Computed values

formula & case & theory & result \\
\hline
the product complex of the gas-phase ligand exchange GaF3 + Si2H6 → GaHF2 + SiH3SiH2F & singlet & ωB97X-D3(BJ) & entropy minus the summed entropies of the isolated reactants, all at 1 bar and 298 K -140.1 J/(mol K); sum of Hirshfeld charges on the atoms of the first reactant -0.16 e \\
the product complex of the gas-phase protolysis HfF4 + HI → HfF3I + HF & singlet & ωB97X-D3(BJ) & entropy minus the summed entropies of the isolated reactants, all at 1 bar and 298 K -115.7 J/(mol K); sum of Hirshfeld charges on the atoms of the first reactant -0.06 e \\
intermediate of the gas-phase protolysis Ir(acac)(cod) + HI → Ir(cod)I + Hacac & singlet, whose only reacting bonds are the old Ir-O and the new Ir-I, off the path; Hacac: acetylacetone (enol), acac: acetylacetonate, cod: 1,5-cyclooctadiene & ωB97X-D3(BJ) & entropy minus the summed entropies of the isolated reactants, all at 1 bar and 298 K -155.4 J/(mol K); d(Ir–H) of the additional bond between the reactants 1.56 angstrom; MBO(Ir–H) for the additional bond between reactants 1 and 2 0.84; sum of Hirshfeld charges on the atoms of the first reactant 0.28 e \\
product complex of the vapor-phase ligand redistribution TiBr$_{4}$ + AlH(CH$_{3}$)$_{2}$ → TiHBr$_{3}$ + Al(CH$_{3}$)$_{2}$Br & singlet state & ωB97X-D3(BJ) & entropy minus the summed entropies of the isolated reactants, all at 1 bar and 298 K -159.1 J/(mol K); d(Br–Al) of the additional bond between the reactants 2.46 angstrom; MBO(Br–Al) for the additional bond between reactants 1 and 2 0.56; sum of Hirshfeld charges on the atoms of the first reactant 0.02 e \\
product complex of the gas-phase ligand exchange Rh(CH2CHCH2)3 + SiH3N(CH3)2 → Rh(CH2CHCH2)2(N(CH3)2) + SiH3CH2CHCH2 & singlet state & ωB97X-D3(BJ) & entropy minus the summed entropies of the isolated reactants, all at 1 bar and 298 K -217.2 J/(mol K); sum of Hirshfeld charges on the atoms of the first reactant 0.29 e \\
reactant complex of the gas-phase reaction HfI4 + Si(OH)3(Si(OH)3) → Hf(Si(OH)3)I3 + SiI(OH)3 & singlet; second reactant: a molecular model of an oxygen vacancy, which is an Si-Si bond; surface modeled: silica & ωB97X-D3(BJ) & entropy minus the summed entropies of the isolated reactants, all at 1 bar and 298 K -196.5 J/(mol K); r(Hf-O) for the shorter additional inter-reactant bond 2.27 angstrom; Mayer BO (Hf-O, shorter additional reactant–reactant bond) 0.41; length of the longer additional bond between the reactants (Hf-O) 2.30 angstrom; bond order (Mayer) of the longer extra hafnium–oxygen bond joining the two reactants 0.37; sum of Hirshfeld charges on the atoms of the first reactant -0.27 e \\
intermediate in the gas-phase exchange of ligands between In(CH$_{3}$)$_{3}$ and AlI$_{3}$ to give In(CH$_{3}$)$_{2}$I and Al(CH$_{3}$)I$_{2}$ & singlet, not on the pathway, new bonds present alongside those to be cleaved & ωB97X-D3(BJ) & entropy minus the summed entropies of the isolated reactants, all at 1 bar and 298 K -185.5 J/(mol K); sum of Hirshfeld charges on the atoms of the first reactant 0.18 e \\
product complex of the vapor-phase ligand redistribution WF$_{6}$ + Zn(C$_{2}$H$_{5}$)$_{2}$ → W(C$_{2}$H$_{5}$)F$_{5}$ + Zn(C$_{2}$H$_{5}$)F & singlet state & ωB97X-D3(BJ) & entropy minus the summed entropies of the isolated reactants, all at 1 bar and 298 K -165.5 J/(mol K); r(F-Zn) for the shorter additional inter-reactant bond 2.05 angstrom; Mayer BO (F-Zn, shorter additional reactant–reactant bond) 0.30; length of the longer additional bond between the reactants (F-Zn) 2.26 angstrom; bond order (Mayer) of the longer extra fluorine–zinc bond joining the two reactants 0.17; sum of Hirshfeld charges on the atoms of the first reactant -0.32 e \\